Simulation summary

Compound  Symmetry  Functional  Result
monoclinic BaFeN3  C2/m  r2SCAN  average net Bader charge per Ba atom 1.49 e; average net Bader charge per Fe atom 0.89 e; average net Bader charge per N atom -0.79 e
tetragonal NiPdTeO6  P42nm  r2SCAN+U  average net Bader charge per Ni atom 1.44 e; average net Bader charge per Pd atom 1.59 e; average net Bader charge per Te atom 3.38 e; average net Bader charge per O atom -1.07 e
tetragonal CeRu4B4  I41/acd  r2SCAN  average net Bader charge per Ce atom 1.60 e; average net Bader charge per Ru atom -0.15 e; average net Bader charge per B atom -0.25 e
SrMnInBr5  C2/c  r2SCAN+U+rVV10  average net Bader charge per Sr atom 1.59 e; average net Bader charge per Mn atom 1.32 e; average net Bader charge per In atom 0.77 e; average net Bader charge per Br atom -0.74 e
cubic U3Co3Sb4  I-43d  r2SCAN  average net Bader charge per U atom 1.41 e; average net Bader charge per Co atom -0.54 e; average net Bader charge per Sb atom -0.65 e
RbK5O3  C2/m  r2SCAN+rVV10  average net Bader charge per Rb atom 0.74 e; average net Bader charge per K atom 0.76 e; average net Bader charge per O atom -1.51 e
tetragonal Ba2Ag2ZnO2Se2  I4/mmm  r2SCAN  average net Bader charge per Ag atom 0.25 e; average net Bader charge per Ba atom 1.48 e; average net Bader charge per Zn atom 1.18 e; average net Bader charge per O atom -1.37 e; average net Bader charge per Se atom -0.96 e
orthorhombic RbCdAuS2  Pcca  r2SCAN+rVV10  average net Bader charge per Rb atom 0.83 e; average net Bader charge per Cd atom 0.91 e; average net Bader charge per Au atom -0.03 e; average net Bader charge per S atom -0.86 e
hexagonal Tb2Co2I  P63/mmc  r2SCAN  average net Bader charge per Tb atom 1.47 e; average net Bader charge per Co atom -1.04 e; average net Bader charge per I atom -0.86 e
monoclinic ordered Sr0.25Ca0.75HfO3  Pm  r2SCAN  average net Bader charge per Sr atom 1.60 e; average net Bader charge per Ca atom 1.60 e; average net Bader charge per Hf atom 2.69 e; average net Bader charge per O atom -1.43 e
saltonseaite (K3NaMnCl6)  -  r2SCAN+U+rVV10  average net Bader charge per K atom 0.86 e; average net Bader charge per Na atom 0.88 e; average net Bader charge per Mn atom 1.44 e; average net Bader charge per Cl atom -0.82 e
orthorhombic BaSr2In4  Immm  r2SCAN  average net Bader charge per Ba atom 1.21 e; average net Bader charge per Sr atom 1.31 e; average net Bader charge per In atom -0.96 e
orthorhombic GaCr2V2S8  Imm2  r2SCAN  average net Bader charge per Ga atom 1.33 e; average net Bader charge per Cr atom 1.40 e; average net Bader charge per V atom 1.55 e; average net Bader charge per S atom -0.90 e
rhombohedral Mn3CrO8  R-3m  r2SCAN+U+rVV10  average net Bader charge per Mn atom 2.00 e; average net Bader charge per Cr atom 2.07 e; average net Bader charge per O atom -1.01 e
Ag3In2Ga5  C2/c  r2SCAN  average net Bader charge per Ag atom -0.33 e; average net Bader charge per In atom 0.37 e; average net Bader charge per Ga atom 0.05 e
Ti10Si3Sb3  P-62m  r2SCAN  average net Bader charge per Ti atom 1.06 e; average net Bader charge per Si atom -1.85 e; average net Bader charge per Sb atom -1.69 e